Computed values

- In3Ga3As2Sb4 (C222), 2/2 SL: DFT (r2SCAN) energy of formation 0.04 eV per atom
- NbCoSi (F-43m): MS-B86bl energy of formation -0.61 eV per atom
- caesium cyanide (CsCN) (R3m): DFT (PBEsol) energy of formation -0.24 eV per atom [experimental value: CsCN (Pm-3m): formation enthalpy -27 kcal/mol, or -0.39 eV/atom (298 K)]
- Ba2AgIrS4 (Amm2), 2/2 SL: PET-MAD-S 1.6 (machine-learned potential) energy of formation -1.26 eV per atom
- NbSiC2 (Pmc21): hybrid DFT (HSE06) (remark: doubtful: it includes the strain energy of another functional's geometry) energy of formation 0.05 eV per atom
- Zr2TaVN2 (P4mm): DFT (LDA) (remark: doubtful: it includes the strain energy of another functional's geometry) energy of formation -1.60 eV per atom
- MoWO6 (P3), 2 + 2 superlattice: DFT (LDA) (remark: doubtful: it includes the strain energy of another functional's geometry) energy of formation -2.36 eV per atom
- NbMoWAl (P4/mmm), 2 + 2 superlattice: DFT (PBEsol) energy of formation 0.01 eV per atom
- Sn4SSe3 (Pm): r2SCAN+rVV10 energy of formation -0.49 eV per atom
- ZrTa2N (P4/nmm): DFT (PBEsol) energy of formation -0.95 eV per atom
- AgCuAuI2Br2 (C2), 1/1 SL: PBEsol+D3(BJ) (remark: doubtful: it includes the strain energy of another functional's geometry) energy of formation -0.29 eV per atom
- HP3-silicon(IV) sulfide: PET-OMat-S (machine-learned potential) energy of formation -0.64 eV per atom [experimental value: SiS2 (Ibam): formation enthalpy -250.6 kJ/mol (298 K)]